{"compound": "Li10N3Br", "space_group": "P-6m2", "system": "ε_biax = +2% in the (0001) plane, all other strains zero", "method": "HSE06", "theoretical energy band gap [eV]": 2.44}
{"compound": "VWSe2Te2", "space_group": "P3m1", "method": "LDA+SOC", "electronic DOS in a window of about ±0.2 eV centered on the Fermi energy [states/eV per atom]": 0.420, "highest spin moment of any atom [μ_B]": 0.676, "largest absolute orbital contribution to an atom's magnetic moment [μ_B]": 0.001}
{"compound": "Hf3ScP4", "space_group": "P3m1", "method": "SevenNet-l3i5 (machine-learned potential)", "remark": "without LO-TO splitting", "maximum zone-center phonon frequency (no LO-TO splitting) [cm-1]": 354}
{"compound": "Zr2Bi", "space_group": "I4/mmm", "method": "LDA", "electronic DOS in a window of about ±0.2 eV centered on the Fermi energy [states/eV per atom]": 0.839}
{"compound": "Sr2ZnO2Cl2", "space_group": "I4/mmm", "method": "PBEsol", "remark": "without LO-TO splitting", "maximum zone-center phonon frequency (no LO-TO splitting) [cm-1]": 502}
{"compound": "MgPb2HgTe4", "space_group": "Pm", "method": "HISS", "theoretical energy band gap [eV]": 1.13}
{"compound": "ZnZrO3", "space_group": "R-3", "method": "HSE06", "theoretical energy band gap [eV]": 5.69}
{"compound": "NaCuC2", "space_group": "P4/mmm", "method": "PBEsol", "bulk modulus B [GPa]": 46}
{"compound": "Mo4CuGa", "space_group": "I422", "method": "PBEsol", "resistivity ρ at 300 K [μΩ·cm]": 80.5}
{"compound": "YNi3Au2", "space_group": "P6/mmm", "method": "MACE-MPA-0 (machine-learned potential)", "remark": "without LO-TO splitting", "maximum zone-center phonon frequency (no LO-TO splitting) [cm-1]": 233}
{"compound": "Hg6ZnS2Se5", "space_group": "R3m", "system": "under +2.25% shear between [0001] and [1-100]", "method": "r2SCAN+rVV10", "ΔE vs. the undeformed cell [meV atom⁻¹]": 0.506, "τ_shear [GPa]": 0.268}
{"compound": "ZrPdSn", "space_group": "P63/mmc", "method": "PBEsol", "electronic DOS in a window of about ±0.2 eV centered on the Fermi energy [states/eV per atom]": 0.669, "ΔE (vs. F-43m phase) [meV atom⁻¹]": 95.75}
{"compound": "SrCaAu2As2", "space_group": "Imm2", "method": "r2SCAN", "maximum phonon frequency at Γ (simulation cell) [cm-1]": 207.5}
{"compound": "Na4AuCl3", "space_group": "Pm-3m", "method": "r2SCAN", "average volume per atom [Å^3/atom]": 23.3}
{"compound": "CoCu2In2", "space_group": "P3m1", "system": "at 16 GPa", "method": "HSE06", "lowest optical phonon frequency at Γ (imaginary shown as negative) [cm-1]": 92.64}
{"compound": "ZnSb2S", "space_group": "R3m", "method": "optB88-vdW", "average electron effective mass [m₀]": 0.07}